r²SCAN+SOC run on Ca2LaAlN (#123) finished: density of states within about 0.4 eV of the Fermi energy = 0.742 states/eV per atom
DFT (PBEsol) run on Ag2NiAlTe4 (#5) finished: density of states within about 0.4 eV of the Fermi energy = 0.635 states/eV per atom
DFT-LDA run on BaSbAs2 (#12), bismuth-for-antimony substitution, 1 in 8 finished: density of states within about 0.4 eV of the Fermi energy = 0.157 states/eV per atom
DFT-LDA run on Ti3In2Se6 (#12) finished: density of states within about 0.4 eV of the Fermi energy = 0.584 states/eV per atom